{"formula": "Dy₄Mg₂HfZrO₁₂", "sg": "P1̄, No. 2", "xc": "DFT-HSE06", "remark": "4f levels left out", "calculated energy gap [eV]": 6.21}